| Crystal | System | Method | Remark | per-cell infrared absorption intensity summed over x and y in the surface plane [km/mol] |
|---|---|---|---|---|
| a-SiO2 (4.1 OH/nm²) | band of the rock of CH3 bonded to Si (mixed with the antisymmetric Si-C stretch of CH3 bonded to Si; the 3rd highest in wavenumber of 3 such; 3 modes per cell) at the reacting site after the step O-H* + SiMe3(OEt) → O-SiMe3* + EtOH, 1.5 nm² surface cell | DFT-PBEsol | not checked against measurements; one small patch, and a learned potential made the glass; the product may have lower forms; rough, from few k-points | 5.3 |